Computed values

[DFT-PBEsol] AuCsTe in Cmcm, #63: static relative permittivity = 9
[DFT-PBEsol] Ba₂PbSrTe₄ in P2/m, #10: static relative permittivity = 19
[DFT-PBEsol] Cd₃PbS₂Se₂ in C2, #5, +3% shear strain between [001] and [010]: static relative permittivity = 12
[DFT-r2SCAN] CaSe₄Zn₃ in Pm, #6: static relative permittivity = 9